μ-Nb7Ni6, pressurized to 20 GPa; r2SCAN meta-GGA; average DOS within approximately ±0.4 eV of the Fermi level: 0.891 states/eV per atom